Computed values

Ba2SrO3 [Immm, orthorhombic] was studied in LDA, where its CBM effective mass equals 0.47 m_e. Within r2SCAN, AgCuZnSiTe4 [I-4, tetragonal] is found to have a CBM effective mass of 0.08 m_e. Within PBEsol+U, ZnB2O4 [C2/c, monoclinic] is found to have a CBM effective mass of 0.55 m_e. Within PBEsol, CaMg2AsP [P-3m1, trigonal] (2/2 SL) is found to have a CBM effective mass of 0.40 m_e. Within PBEsol, CsLiCdO2 [C2/m, monoclinic] is found to have a CBM effective mass of 0.33 m_e. Rb2LiInBr2Cl4 [P-1] was studied in r2SCAN, where its CBM effective mass equals 0.69 m_e. Within r2SCAN, Ra2ZrTiO6 [Fm-3m, cubic] (remark: doubtful) is found to have a CBM effective mass of 0.72 m_e. Sb3AsNb4O16 [P1, triclinic] was studied in N12 (remark: doubtful), where its CBM effective mass equals 1.79 m_e. GaBNP [P3m1, trigonal] was studied in PBEsol, where its CBM effective mass equals 0.24 m_e. Na2SrPbBr6 [R3, rhombohedral] was studied in r²SCAN+rVV10+SOC (remark: doubtful), where its CBM effective mass equals 3.31 m_e. Within PBEsol, SrLi2SiTe4 [I222, orthorhombic] is found to have a CBM effective mass of 0.31 m_e. Within AK13, SnGe3Si2N8 [R3m] is found to have a CBM effective mass of 0.46 m_e.